First-principles data

Crystal, Case, Functional, Remark, Interaction energy (2.2 Å apart) [eV]
isolated neutral Ge–Sn atom pair, "lowest state found, E(AB) − E(A) − E(B)", scalar-relativistic LDA, not checked against measurements, -2.933